{"compound": "AgPbSeF", "space_group": "P4/nmm", "method": "r²SCAN+rVV10+SOC", "calculated E_g [eV]": 1.4}
{"compound": "InGa₅Sb₆", "space_group": "P3m1", "system": "-3% biaxial strain in the (10-10) plane", "method": "DFT-r2SCAN", "remark": "doubtful: differences from other cells or methods may come from unequal k-meshes, smearings or other settings", "frequency of the lowest Γ-point optical mode (negative values denote imaginary frequencies) [cm^-1]": 24.99}